Q: What does r2SCAN meta-GGA give for NaB12CP [Ima2]?
A: The electron effective mass mn* (density of states) is 0.86 m_0, the 300 K effective density of conduction-band states NC is 2e+19 cm^-3, the energy separation to the next conduction band is 0.58 eV, the mh* is 0.78 m_0, the effective hole mass for density of states calculations is 0.79 m_0 and the valence band effective density of states Nv at room temperature is 1.8e+19 cm^-3.

Q: What does r2SCAN meta-GGA give for ordered Ta1.5Nb0.5S3 [P6_322]?
A: The electron effective mass mn* (density of states) is 2.4 m_0, the 300 K effective density of conduction-band states NC is 9.4e+19 cm^-3, the energy difference from the first conduction band to the next with the same spin is 0.33 eV, the mh* is 0.20 m_0, the effective hole mass for density of states calculations is 0.20 m_0 and the valence band effective density of states Nv at room temperature is 2.2e+18 cm^-3.

Q: What does r2SCAN meta-GGA give for CaEu2(BO3)2 [C2/m]?
A: The electron effective mass mn* (density of states) is 0.48 m_0, the 300 K effective density of conduction-band states NC is 8.2e+18 cm^-3, the energy difference from the first conduction band to the next with the same spin is 1.19 eV, the energy of the opposite-spin conduction band minimum above the CBM is 0.45 eV, the mh* is 15 m_0 and the effective hole mass for density of states calculations is 14 m_0.

Q: What does r2SCAN+rVV10 give for BaAcO2Br [I4mm]?
A: The electron effective mass mn* (density of states) is 0.53 m_0, the 300 K effective density of conduction-band states NC is 9.6e+18 cm^-3, the energy separation to the next conduction band is 1.44 eV, the mh* is 2.4 m_0, the effective hole mass for density of states calculations is 9.6 m_0 and the valence band effective density of states Nv at room temperature is 7.4e+20 cm^-3.